Computed values

HSE03 predicts that ScAlCl₆ (space group R3) (remark: doubtful: it includes the strain energy of another functional's geometry) has a ΔE_mix vs. R3̄ ScCl₃ and R3̄ AlCl₃ of 10.37 meV/atom.